Simulation summary

Formula & Space group & Theory & Ga$_3$Al$_2$AsSb$_4$–In$_3$Al$_2$AsSb$_4$ mixing energy (Imm2 endmembers as reference) [meV/atom] \\
\hline
In$_5$GaAl$_4$As$_2$Sb$_8$ & C2 & DFT (PBEsol) & 3.717 \\